face-centered cubic Pd, H_i⁰, simulation box of 27 atoms / LDA (VWN) (remark: doubtful) / average DOS within approximately ±0.4 eV of the Fermi level 1.486 states/eV per atom
Ta4NbVC4 (C2/m) / PW91 / average DOS within approximately ±0.4 eV of the Fermi level 0.384 states/eV per atom
TaNbC2 (R-3m) / DFT (r2SCAN) / average DOS within approximately ±0.4 eV of the Fermi level 0.324 states/eV per atom
Nb2AsP (Imm2), Cu_i⁰, simulation box of 36 atoms / DFT (r2SCAN) (remark: doubtful: the average over energy may be far from the value at the Fermi level itself, and can even change the other way) / average DOS within approximately ±0.4 eV of the Fermi level 0.252 states/eV per atom
VW2NbS8 (Pmm2), neutral vanadium-on-W antisite (site 2 of 2), simulation box of 24 atoms / r2SCAN+rVV10 / average DOS within approximately ±0.4 eV of the Fermi level 0.283 states/eV per atom / spin polarisation near the Fermi level -23.98 % / M_tot per cell 3.811 Bohr magnetons / maximum spin magnetic moment on a single atom 1.194 Bohr magnetons
HfZrC (Pmn2_1) / r2SCAN+D3(BJ) / average DOS within approximately ±0.4 eV of the Fermi level 0.572 states/eV per atom
PtNi3Al4 (R3) / DFT (r2SCAN) (remark: doubtful) / average DOS within approximately ±0.4 eV of the Fermi level 0.245 states/eV per atom
TiTaNbAl9 (Fmm2), In_Al (next to 8 Al, 2 Ta and 2 Ti), x_In = 11.1% / DFT-LDA / average DOS within approximately ±0.4 eV of the Fermi level 0.276 states/eV per atom
TaSiC2 (P63mc) / DFT (PBEsol) / average DOS within approximately ±0.4 eV of the Fermi level 0.343 states/eV per atom
WN (P6_3/mmc), Ta_W (site 2 of 2), 1 out of 16 / r2SCAN+SOC / average DOS within approximately ±0.4 eV of the Fermi level 0.309 states/eV per atom
IrO2 (P42/mnm), neutral Ir vacancy, 24-atom cell / DFT (PBEsol) / average DOS within approximately ±0.4 eV of the Fermi level 0.544 states/eV per atom
BiInSb2Te6 (Imm2), neutral Te vacancy (site 5 of 6), 30-atom cell / SCAN / average DOS within approximately ±0.4 eV of the Fermi level 0.438 states/eV per atom
TiO (P6_3/mmc) / DFT (PBEsol) / average DOS within approximately ±0.4 eV of the Fermi level 0.434 states/eV per atom
Fe7CoNi6 (P4/mmm), Cu_Ni (site 2 of 3), x_Cu = 8.33% / DFT (PBEsol) / average DOS within approximately ±0.4 eV of the Fermi level 0.947 states/eV per atom
Fe2Co2PdPtNi2 (R3m) / DFT (PBEsol) / average DOS within approximately ±0.4 eV of the Fermi level 1.264 states/eV per atom / spin polarisation near the Fermi level -65.49 % / maximum spin magnetic moment on a single atom 2.777 Bohr magnetons
HfTiNbN3 (C2) / SCAN / average DOS within approximately ±0.4 eV of the Fermi level 0.356 states/eV per atom